Calculated properties

We ran r2SCAN+rVV10 with HSE06 band edges + a hydrogenic model with r2SCAN's band mass on Pb-site Al (AlPb) in galena (lead sulfide) in Fm-3m, #225 (in the growth that favours it most, with chemical potentials relative to the elements of -1.29 eV for Al and 0 eV for Pb) (remark: not checked against measurements) and found that its formation energy at the VBM for charge state 0 is 1.08 eV.
When an O atom (bonded to 2 In and 1 Ga; to 2 In, 1 Ga and 1 Zn without the defect; 2.65 Å from the defect) at an O vacancy holding one H (charge -1; as H on metal; the missing O was bonded to 1 In, 1 Ga and 1 Zn; nearest metals In at 1.7 Å, Ga at 1.8 Å, Ga at 2.7 Å, Ga at 3.1 Å and In at 3.7 Å) in In-Ga-Zn oxide (amorphous, 3:2:1 metal atomic ratio) is calculated with HSE06 on r2SCAN geometries (remark: such values missed their lab check; a learned potential made the glass; metals trap two of the electrons, and in HSE06 such forms are almost never as stable as charge +1; includes a lasting rearrangement of the glass), the nuclear quadrupole coupling constant C_Q of ¹⁷O is 5.88 MHz.
When interstitial Br in Ni2Si in Pnma (most stable site, Br taken from HBr with release of H2) is calculated with r2SCAN+rVV10 on rescaled r2SCAN geometries (remark: not checked against measurements; the whole cell distorts with the interstitial, so it may depend much on the cell's size; the small cell strains the interstitial, raising its energy), the E_sol (no ZPE) is 8.03 eV and the E_sol incl. r2SCAN ZPE is 8.03 eV.
We ran HSE06 on In on C's site in C in Fd-3m (charge +1, spin 1, about C3v symmetry, nucleus: In with 12 C at 1.88 to 2.59 Å, part of the defect, 1.93 Å from the atom with the most spin) (remark: the isotropic part lacks core polarization) and found that its ¹¹⁵In hyperfine A-tensor eigenvalue with the smallest absolute value is -329 MHz, its intermediate-magnitude principal value of the ¹¹⁵In hyperfine tensor is -329 MHz and its largest-magnitude principal value of the ¹¹⁵In hyperfine tensor is -565 MHz.
When the reaction Br2 + SiH2(GeH3)2 → GeH3Br + SiH2Br(GeH3) in aqueous solution (undissociated molecules at 1 mol/L in pure water, no explicit solvent) is calculated with r2SCAN-D4/SMD//B3LYP-D4 (remark: checked against only a few measurements), the change in Gibbs energy on reaction at 25 °C is -250.3 kJ mol⁻¹.
When the reaction SiHBr* → SiH* + Br* on Si-terminated Mo5Si3(110) is calculated with optB88-vdW//rev-vdW-DF2 (remark: not checked against measurements), the surface reaction energy ΔE, each adsorbate in its own cell is -0.45 eV.
We ran PBE0-D3(BJ)/SMD//B3LYP-D4 with no outer waters on the aqueous conversion of [Ag(C2H3N3)2]⁺ (linear, singlet, ligand bound by 2 ring N, protonated at ring N ×2) to [Ag(C2H3N3)2(H2O)]⁺ (T-shaped, singlet, ligand bound by 2 ring N, protonated at ring N ×2) (balanced by liquid water; ligand, in any protonation state: 1,2,4-triazole) (remark: not checked against measurements) and found that its standard Gibbs energy difference (products − reactants) at 25 °C is 8.3 kJ mol⁻¹.
When He trapped at a vacancy of Co in cubic cobalt monosilicide in P213, #198 (He next to 7 Si and 6 Co, including the vacancy's formation, He taken from He gas, removed Co referred to the pure element) is calculated with r2SCAN+rVV10 on rescaled r2SCAN geometries (remark: not checked against measurements), the E_sol (no ZPE) is 3.52 eV and the E_sol incl. r2SCAN ZPE is 3.65 eV.
We ran r²SCAN on a Ga atom (bonded to 5 O; 2.34 Å from the defect) at interstitial H (charge -1; as a hydroxyl; nearest metals Ga at 2.3 Å, In at 2.7 Å, Zn at 2.7 Å, In at 2.9 Å and In at 3.0 Å) in In-Ga-Zn oxide (amorphous, 2:1:3 metal atomic ratio) (remark: not checked against measurements; a learned potential made the glass; the structure isn't a minimum in HSE06; it may ionize in a larger cell; metals trap two of the electrons, and in HSE06 such forms are almost never as stable as charge +1; without the cell's charged background, about 0.2 eV higher per unit of positive charge; with the core hole its sign may differ) and found that its initial-state gallium 1s core-electron binding energy minus its mean value in the film without defects is 0.21 eV and its initial-state chemical shift of the Ga 1s XPS binding energy from the same atom's defect-free value is 0.14 eV.
When InGaZnO4 (R3m) with Pb on 11.1% of the Ga sites (1.4×10²¹ cm⁻³) (crystal with Ga and Zn in separate layers, periodic array of neutral dopants, at the undoped r2SCAN lattice, no spin-orbit coupling) is calculated with r²SCAN (remark: not checked against measurements; its carriers are neither clearly free nor bound; the conduction band edge is ill-defined), the energy shift upon doping of the lowest majority-spin level of the split conduction band minimum is -0.808 eV, the spectral weight of the lowest-energy component of the split conduction band edge Ec for majority-spin electrons is 64 %, the shift ΔE of the second-lowest CBM-derived majority-spin level upon doping is 0.890 eV and the second-lowest split CB-edge level spectral weight, majority spin is 34 %.
We ran a mean-field microkinetic model on optB88-vdW//rev-vdW-DF2 (worse than guessing on published processes) on thermal ALD of ZrAl3 on Al-terminated D023-ZrAl3(110) from ZrCpCl3, then Al(N(CH3)2)3, then H2 (doses: 10 Pa for 2 s then 100 Pa for 10 s then 100 Pa for 10 s, with 5 s purges) (remark: this model missed its lab check; the model has no sink for the precursor's carbon, so any that stays limits growth; saturation is unsure, as dense layers rebuild the surface; no growth of ZrAl3, with solid AlN favoured; that may be false, as this functional puts deposition too far uphill) and found that its net Al gain per ALD cycle at a substrate temperature of 100 °C is 0.00 atoms/nm², its net Zr gain per ALD cycle at a substrate temperature of 100 °C is 0.00 atoms/nm², its net Al gain per ALD cycle at a substrate temperature of 300 °C is 0.00 atoms/nm² and its net Zr gain per ALD cycle at a substrate temperature of 300 °C is 0.00 atoms/nm².
We ran r²SCAN on the Si–Si complex (SiHf–SiHf) in ferroelectric orthorhombic hafnium oxide (charge -2, C1 symmetry, atom: the defect's Si with the longer distance to its nearest O, with 3 O and 1 Si as neighbours) and found that its highest single-atom vibrational wavenumber with all other atoms frozen is 616 cm-1, its Einstein wavenumber along the intermediate principal axis (all other atoms fixed) is 597 cm-1 and its Einstein wavenumber along the softest principal axis (all other atoms fixed) is 528 cm-1.
When Co on a Ni site at the Σ9 (221)[1-10] symmetric tilt grain boundary of CsCl-structured NiAl (substituting on the most open Ni site, one solute atom per 0.74 nm²) is calculated with r²SCAN (remark: not checked against measurements), the E_seg relative to a substitutional site in bulk NiAl (negative if bound) is 0.26 eV.
When the Σ11 (332)[1-10] symmetric tilt grain boundary in bcc Mo (pulled along its normal at 0 K with the lateral lattice held, 38-site bicrystal 4.5 Å across at its narrowest with boundaries 13 Å apart) is calculated with PBEsol (remark: not checked against measurements), the relative change in ideal tensile strength versus bulk loaded along the same direction in the primitive cell is -36.2 %.
When the ligand transfer F* + HBr → Br* + HF, which hands Br to a top Al atom (originally bonded to 4 F and 2 O) on amorphous form of AlOF (1.39 nm² cell) is calculated with r2SCAN+rVV10 (remark: one site of one small amorphous model; the starting site has a lower form), the transition-state Bader charge of the reacting Al atom is 2.61 e, the transition-state Bader charge of the reacting F atom is -0.81 e, the transition-state Bader charge of the reacting H atom is 0.65 e and the transition-state Bader charge of the reacting Br atom is -0.67 e.
We ran RPBE ΔSCF on r2SCAN+rVV10 geometries on a C atom (bonded to H, 2 C and Zr; one of 5 alike) of intact adsorbed ZrCp(NMe2)3 on clean Al(111) (coverage 0.91 per nm²) (remark: not checked against measurements; partly dissociated, with a bond stretched by over 18%) and found that its core-level C 1s binding-energy shift (relative to C bonded to H, 2 C and Zr in gaseous ZrCp(NMe2)3, after adding the adsorbate-free surface's work function) is -0.75 eV.
When the gas-phase reaction (cod)Ir(acac) + SiHCl3 → (cod)Ir(SiCl3) + acacH (Hacac: acetylacetone (enol), acac: acetylacetonate, cod: 1,5-cyclooctadiene) is calculated with ωB97M-V//ωB97X-D3(BJ) (remark: not checked against measurements; an atom bridges the metal and another atom in the product), the heat of reaction ΔH at 298 K is 95.3 kJ mol⁻¹, the ΔGr at 1 bar and 100 °C is 82.6 kJ mol⁻¹, the ΔGr at 1 bar and 200 °C is 79.6 kJ mol⁻¹, the ΔGr at 1 bar and 300 °C is 76.7 kJ mol⁻¹ and the ΔGr at 1 bar and 400 °C is 73.9 kJ mol⁻¹.
When O/Nb(110) with 19.6 O atoms nm⁻² adsorbed on the originally clean surface (0.92 nm² cell) is calculated with r2SCAN+rVV10 (remark: a rebuilt layer, which a real surface needn't reach; from a provisional projection), the avg. ICOHP (Nb–Nb back bonds, intact), before modification, surface Nb binding 1 added O is -1.89 eV and the bond-averaged ICOHP for intact back bonds from surface Nb with 1 added O to neighboring Nb, after modification is -1.66 eV.
When a Cl atom (bonded to 3 W of the surface) of the adsorbed product of the step SiCl4 → SiCl3* + Cl* on clean W(110) (coverage 0.88 per nm²) is calculated with r2SCAN on r2SCAN+rVV10 geometries (remark: the product may have lower forms), the Bader atomic charge q(Cl) in the electronic ground state is -0.63 e, the final-state Bader charge of Cl, including the core-hole charge is -0.12 e and the increase in the adsorbate's Bader electron population with the core hole (an overestimate of the charge transfer) is 0.54.
We ran BEEF-vdW on rev-vdW-DF2 geometries on an ordered monolayer of the phosphonic acid C6H7O3P (R-PO(OH)2 → RPO3* + H2, R = phenyl) on pristine RuAl(110) (remark: this kind of calculation missed its lab check; r2SCAN+rVV10's magnetism here may be an artefact; at one density or more, the molecules pull a cation off the surface, and may etch it) and found that its most favorable packing density by energy per molecule (3.19 or 3.99) is 3.19 molecules/nm².
When the As–Fe complex (AsN–FeGa) in gallium nitride (in its lowest form at each charge) is calculated with DD-r2SCAN (remark: not checked against measurements), the trace of the relaxation volume tensor for q = -1, EF at the VBM is 18.6 Å^3, the defect relaxation volume in charge state -1 at EF = E_CBM is 12.6 Å^3, the sensitivity of the defect formation energy to biaxial tensile strain in the (001) plane, charge state -1, electron chemical potential at the VBM is -365 meV/%, the lowest slope of formation energy vs. tensile strain among defect orientations, uniaxial stress along [100], charge -1, Fermi level at the valence band maximum is -131 meV/% and the upper limit over orientations of the formation energy vs. tensile strain slope, uniaxial stress along [100], charge -1, Fermi energy at the valence band edge is -119 meV/%.
When a Zn atom (bonded to 4 O; 3.16 Å from the defect) at an O vacancy (charge +2; the missing O was bonded to 2 Ga and 1 Zn; nearest metals Ga at 1.9 Å, Ga at 2.0 Å, Zn at 2.0 Å, Zn at 3.2 Å and Ga at 3.3 Å) in amorphous Ga-Zn oxide (Ga:Zn = 2:1) is calculated with HSE06 on r2SCAN geometries (remark: such values missed their lab check; a learned potential made the glass; includes a lasting rearrangement of the glass), the nuclear quadrupole coupling constant C_Q of ⁶⁷Zn is -29.4 MHz.
When the Si(OH)3-Si(OH)3 + HF reaction in water (Si–Si cleavage, cluster model of Si) (3 further explicit waters, etchant at 1 mol/L, associative path) is calculated with PBE0-D3(BJ)/SMD//B3LYP-D4 (remark: this method missed its lab check), the free energy of the product complex with respect to the isolated reactants at 25 °C is -120.4 kJ mol⁻¹.
We ran RPBE on r2SCAN+rVV10 geometries on one rhenium atom on free-standing monolayer 1H-WSe2 with oxygen in place of one selenium of the upper face (remark: the same calculation in r2SCAN+rVV10 missed its lab check) and found that its penetration transition-state energy vs. free atom is -0.09 eV and its energy at the top of the pass-through path measured from the adatom state on the pristine monolayer is -0.02 eV.